## Si0.76Ca0.24O0.67N0.726 glass
r2SCAN+rVV10 results
remark: a learned potential made the glass
density ρ: 2.883 g cm⁻³
E: 132 GPa
average coordination number of the cations: 4.54
mean bond length: 1.957 Å
formation energy per atom: -2.05 eV per atom

## non-crystalline Zn-In-Si-O (cation ratio Zn:In:Si = 43:37:20)
r2SCAN+rVV10 results
remark: a learned potential made the glass
density ρ: 5.450 g cm⁻³
E: 94.7 GPa
average coordination number of the cations: 4.70
mean bond length: 2.003 Å
formation energy per atom: -1.99 eV per atom

## non-crystalline Si22.8Ba12.6Ca5.3O51N8.3
r2SCAN+rVV10 results
remark: a learned potential made the glass
density ρ: 3.786 g cm⁻³
E: 65.3 GPa
average coordination number of the cations: 5.33
mean bond length: 2.263 Å
formation energy per atom: -2.90 eV per atom

## non-crystalline Si37.2O39.6N23.2
a learned potential results
density ρ: 2.613 g cm⁻³
atomic density: 78.56 atoms/nm³
average coordination number of the cations: 4.002

## amorphous Si86Zr14 oxynitride with 7% N
r2SCAN+rVV10 results
remark: a learned potential made the glass
density ρ: 2.684 g cm⁻³
E: 76.6 GPa
average coordination number of the cations: 4.17
mean bond length: 1.700 Å
formation energy per atom: -2.87 eV per atom

## non-crystalline Si27.3Al9.7B5O20.3N37.7
r2SCAN+rVV10 results
remark: a learned potential made the glass
density ρ: 2.863 g cm⁻³
E: 186 GPa
average coordination number of the cations: 3.96
mean bond length: 1.726 Å
formation energy per atom: -1.69 eV per atom

## non-crystalline In-Zn-Ga-Ge-O (cation ratio In:Zn:Ga:Ge = 50:23:20:7)
r2SCAN+rVV10 results
remark: a learned potential made the glass
density ρ: 6.049 g cm⁻³
E: 100 GPa
average coordination number of the cations: 4.96
mean bond length: 2.050 Å
formation energy per atom: -1.77 eV per atom

## non-crystalline Se-Te-Sb-Ge (12 at.% Te, 11 at.% Sb and 10 at.% Ge, balance Se)
r2SCAN+rVV10 results
remark: a learned potential made the glass
density ρ: 4.727 g cm⁻³
E: 16.0 GPa
average coordination number Z: 2.35
mean bond length: 2.497 Å
formation energy per atom: -0.0747 eV per atom

## non-crystalline Hf-Si-La-O (cation ratio Hf:Si:La = 54:31:15)
r2SCAN+rVV10 results
remark: a learned potential made the glass
density ρ: 6.717 g cm⁻³
E: 107 GPa
average coordination number of the cations: 5.67
mean bond length: 2.073 Å
formation energy per atom: -3.50 eV per atom

## amorphous Sb15Ge9S44Te32
r2SCAN+rVV10 results
remark: a learned potential made the glass
density ρ: 4.416 g cm⁻³
E: 20.0 GPa
average coordination number Z: 2.43
mean bond length: 2.507 Å
formation energy per atom: -0.106 eV per atom

## non-crystalline La-Hf-O (cation ratio La:Hf = 95:5)
r2SCAN+rVV10 results
remark: a learned potential made the glass
density ρ: 6.369 g cm⁻³
E: 74.4 GPa
average coordination number of the cations: 6.33
mean bond length: 2.436 Å
formation energy per atom: -3.65 eV per atom

## non-crystalline Al-Ba-Si-La-O (cation ratio Al:Ba:Si:La = 38:24:21:17)
r2SCAN+rVV10 results
remark: a learned potential made the glass
density ρ: 4.243 g cm⁻³
E: 68.4 GPa
average coordination number of the cations: 5.39
mean bond length: 2.260 Å
formation energy per atom: -3.32 eV per atom

## non-crystalline As-Se-Ge (33 at.% Se and 21 at.% Ge, balance As)
r2SCAN+rVV10 results
remark: a learned potential made the glass
density ρ: 4.573 g cm⁻³
E: 24.9 GPa
average coordination number Z: 2.89
mean bond length: 2.447 Å
formation energy per atom: -0.0309 eV per atom

## amorphous Zr oxide
r2SCAN+rVV10 results
remark: a learned potential made the glass
density ρ: 5.580 g cm⁻³
E: 142 GPa
average coordination number of the cations: 6.58
mean bond length: 2.134 Å
formation energy per atom: -3.67 eV per atom

## non-crystalline Sn-Ga-Hf-O (cation ratio Sn:Ga:Hf = 77:14:9)
r2SCAN+rVV10 results
remark: a learned potential made the glass
density ρ: 6.708 g cm⁻³
E: 128 GPa
average coordination number of the cations: 5.79
mean bond length: 2.057 Å
formation energy per atom: -1.95 eV per atom

## Si0.81Ca0.19O1.408N0.268 glass
r2SCAN+rVV10 results
remark: a learned potential made the glass
density ρ: 2.532 g cm⁻³
E: 82.1 GPa
average coordination number of the cations: 4.32
mean bond length: 1.841 Å
formation energy per atom: -2.70 eV per atom